Simulation summary

## Sn3GeSi2N8 (Pm, monoclinic), (001) plane strained biaxially by -2.4%
DFT (PBEsol) results
calculated smallest valence-to-conduction band gap at the same k-point: 1.085 eV

## Si7Ge4Sn3 (Cm), +2.4% biaxial strain in the (010) plane
DFT (PBE) results
lattice parameter a: 18.32 Å
lattice constant b: 4.054 Å
cell parameter along the c axis: 10.28 Å
crystallographic density Dx: 3.964 g/cm3
mean NN distance: 2.482 Å
distance from tin to the closest atom in its first coordination shell: 2.594 Å